1. CuTlO₂ (P4̄m2): MACE-MPA-0 (machine-learned potential) volume 15 Å^3/atom